DFT results

Formula  Symmetry  Case  Method  Remark  Result
HfO2  Pca21  Y on Hf's site, charge 0, spin 1/2, about C1 symmetry, nucleus: Y with 7 O at 2.15 to 2.43 Å, part of the defect, 4.67 Å from the atom with the most spin  DD-PBE0 on HSE06 geometries  a lower, rearranged state exists; the defect's images may have set the spin's place; the electron may be partly the host's own  net spin on the atom (in its Voronoi cell) 0.004 electrons
4H-silicon carbide  P6$_{3}$mc  $\mathrm{F_{i}}$-$\mathrm{Cl_{C}}$ associate, 4H polytype, charge +1, spin 1/2, on the hexagonal site of C, about C1 symmetry, nucleus: Si with 4 C at 1.87 to 1.90 Å, 3.15 Å from the atom with the most spin  HSE06  -  net spin on the atom (in its Voronoi cell) 0.013 electrons; net s spin on the atom (in its PAW sphere) 0.003 electrons; net p spin on the atom (in its PAW sphere) 0.003 electrons; net d spin on the atom (in its PAW sphere) 0.002 electrons